Simulation summary

1. Cu2C (Fm-3m): PBEsol+SOC ΔEf 0.9 eV/atom
2. Ir2CuPtAl4 (C222): PET-OMAD-S (machine-learned potential) ΔEf -0.8 eV/atom